Within DFT (r2SCAN), CdSiN2 (Pna2_1) is found to have a G of 97 GPa and a Young's modulus of 248 GPa. Within r²SCAN+rVV10, CsCdZn3Ga3Al2Te3Se9 (P1) is found to have a G of 21 GPa and a Young's modulus of 53 GPa. Within r²SCAN+rVV10, BeIn2S4 (Pc) is found to have a G of 24 GPa and a Young's modulus of 61 GPa. Ni7Cu4Sn3Sb5 (Amm2) was studied in DFT (r2SCAN), where its G equals 45 GPa and its Young's modulus equals 119 GPa. Rh2TiIn (C2/m) was studied in DFT (PBEsol), where its G equals 74 GPa and its Young's modulus equals 198 GPa. Within r²SCAN+rVV10, Nb3Ge5As (C2) is found to have a G of 116 GPa and a Young's modulus of 279 GPa. Na2Ca2MgCo2Si2 (I4mm) was studied in r²SCAN+rVV10, where its G equals 21 GPa and its Young's modulus equals 49 GPa. Within DFT (r2SCAN), Ra4CuAsS3 (P4/nmm) is found to have a G of 19 GPa and a Young's modulus of 50 GPa. Within DFT (r2SCAN), CaPd6Bi (P-6m2) is found to have a G of 36 GPa and a Young's modulus of 99 GPa. L21 Co2TaSi was studied in DFT (r2SCAN), where its G equals 91 GPa and its Young's modulus equals 242 GPa. ZrAs2O5 (P-1) was studied in r²SCAN+rVV10, where its G equals 35 GPa and its Young's modulus equals 86 GPa. Within DFT (r2SCAN), LaPd3O4 (Pm-3n) is found to have a G of 45 GPa and a Young's modulus of 126 GPa.